Calculated properties

r2SCAN+rVV10 gives CsTi9B12Sb6 (P-31m) a density of 5.40 g/cm³, an energy above competing phases of 85 meV/atom, a cohesive energy of 5.73 eV/atom and a states at Fermi level of 0.40 per eV per atom.
r2SCAN+rVV10 gives Sn<sub>2</sub>RuTe<sub>2</sub> (P2<sub>1</sub>) a density of 7.51 g/cm³, an energy above competing phases of 91 meV/atom and a cohesive energy of 3.94 eV/atom.